Simulation summary

| Compound | Case | Functional | Remark | Change in energy [meV/Å²] |
|---|---|---|---|---|
| polar α-In2Se3-type monolayer Al2Se3 covered with a monolayer of PtSe2 | 1×1 on 1×1 supercell, polar layer strained to match, on reversing its polarization from pointing away from PtSe2 to pointing toward it | rev-vdW-DF2 | not checked against measurements; sensitive to the choice of valence shells | 0.89 |